r2SCAN meta-GGA predicts that an In atom (bonded to 5 O at 2.07 to 2.26 Å) in non-crystalline InGaZnO₄ (quenched structure 7, no defects) (remark: such values missed their lab check, which had only other elements; a learned potential made the glass) has a ¹¹⁵In quadrupole coupling C_Q (eQV_zz/h) of -171 MHz and a η_Q of 0.24.